When Pd2AlO6(001) [No. 10] is calculated with r²SCAN, the surface energy σ is 0.68 J m⁻².

When CsCuTiSeS2 [P21] is calculated with r²SCAN+rVV10, the theoretical density is 4.02 g/cm^3, the energy above the convex hull of competing phases is 14 meV per atom and the cohesion energy is 4.39 eV atom⁻¹.

We ran r²SCAN on BiCuS [No. 1] and found that its formation enthalpy is -0.17 eV atom⁻¹.

We ran r²SCAN on AlF4 [No. 141] and found that its formation enthalpy is -3.11 eV atom⁻¹.

When gallium vanadate(110) [No. 63] (on: cation) is calculated with r²SCAN+U+rVV10 (remark: with the H2O and NH3 split), the H2O adsorption energy minus NH3 adsorption energy on a metal/metalloid cation is -0.26 eV.

We ran G₀W₀@r²SCAN (with r²SCAN's spin-orbit coupling added) on ordered Hg0.25Cd0.75Te [No. 38] and found that its computed direct bandgap Eg,dir (G0W0 with SOC) is 1.06 eV and its computed minimum direct gap minus fundamental gap from G0W0 with spin-orbit coupling is 0.00 eV.

When TiSiS(001) [No. 139] is calculated with r²SCAN, the r²SCAN adsorption energy of H is 0.52 eV.

We ran r²SCAN on TaMnAl(110) [No. 63] and found that its surface energy σ is 2.36 J m⁻².

We ran r²SCAN on Ca6ZrO8(130) [No. 36] and found that its r2SCAN energy change on adsorption of CH4 without dissociation is -0.19 eV.

We ran r²SCAN+rVV10 on AcO [No. 216] and found that its bulk modulus B is 82 GPa.

We ran r²SCAN+rVV10 on BaLaYSnOS [P4/nmm] and found that its rigidity modulus is 36 GPa and its Young modulus is 92 GPa.

We ran r²SCAN on Sr2Rh3(01-12) [No. 166] and found that its E_vac − EF is 2.46 eV.

When Ga2AlSe2S2 [P-3m1] is calculated with r²SCAN+rVV10, the theoretical density is 4.17 g/cm^3, the energy above the convex hull of competing phases is 38 meV per atom and the cohesion energy is 3.91 eV atom⁻¹.

We ran r²SCAN on HfTiW2C4 [P-3m1] and found that its rigidity modulus is 225 GPa and its Young modulus is 549 GPa.

We ran r²SCAN on YThCu6Be4 [No. 191] and found that its net spin moment is 0.00 Bohr magnetons per atom.

We ran r²SCAN+U on nickel orthovanadate [No. 53] and found that its formation enthalpy is -1.88 eV atom⁻¹.

We ran BEEF-vdW on TaReO6 [P21] and found that its net spin moment is 0.00 Bohr magnetons per atom.

We ran r²SCAN on the (11-23) surface of Re2O7 [R-3] and found that its surface energy σ is 0.09 J m⁻².

We ran HSE06 on NaGdBr4 [No. 13] and found that its computed lowest direct bandgap is 5.23 eV.

When the (001) surface of AsP3S6 [P21/m] is calculated with band alignment (HSE06, as a correction to r²SCAN+rVV10) (remark: about 0.5 eV more on a face of like energy), the height of the HSE06 conduction band edge above the water reduction level at pH 7 is 0.87 eV.

When the (011) surface of Ac2SnO [Cmcm] is calculated with r²SCAN, the E_vac − EF is 2.98 eV.

When LiBa2Sn [Pnma] is calculated with r²SCAN, the formation enthalpy is -0.51 eV atom⁻¹.

When Fe3NiGe6 [No. 116] is calculated with r²SCAN, the mean atomic volume is 14.1 A^3/atom.

We ran r²SCAN+rVV10 on GeOF2 [No. 58] and found that its formation enthalpy is -2.28 eV atom⁻¹.

When Hf5Bi2H4 [No. 139] is calculated with r²SCAN, the net spin moment is 0.00 Bohr magnetons per atom.

We ran r²SCAN+rVV10 on ordered TlGa0.5Al0.5Te2 [No. 121] and found that its shallow-donor binding energy in the hydrogenic effective-mass approximation is 12.5 meV, its effective donor Bohr radius aD is 19.5 Å, its hydrogenic acceptor ionization energy EA is 15.4 meV, its effective acceptor Bohr radius aA is 14.6 Å and its ε_static (point-charge screening) is 29.1.

We ran r²SCAN+rVV10 on LiCaAs [No. 194] and found that its theoretical density is 3.30 g/cm^3 and its cohesion energy is 3.51 eV atom⁻¹.

When Mn2Co8Ru10B [No. 166] is calculated with r²SCAN, the theoretical density is 10.15 g/cm^3, the energy above the convex hull of competing phases is 229 meV per atom, the cohesion energy is 5.25 eV atom⁻¹ and the N(EF) is 0.85 per eV per atom.

We ran r²SCAN+rVV10 on Ca3Al2F12 [No. 230] and found that its net spin moment is 0.00 Bohr magnetons per atom.

When SnO2 [P-3m1] is calculated with r²SCAN+rVV10, the interlayer sliding barrier is 8.66 meV/Å^2 and the interlayer sliding barrier (at the harder gap if there are two) is 8.66 meV/Å^2.

We ran r²SCAN on GdY7Si8O28 [P1] and found that its rigidity modulus is 66 GPa and its Young modulus is 167 GPa.

We ran r²SCAN+U, at the ground state's structure on Cs4Na2Gd2H3F9 [No. 221] and found that its estimated depth of the Ce³⁺ 5d level below the conduction band edge is 1.11 eV.